optB88-vdW run on Rh2O3 (R-3c), (0001) surface, 6.9 Å film finished: ionisation energy = 5.11 eV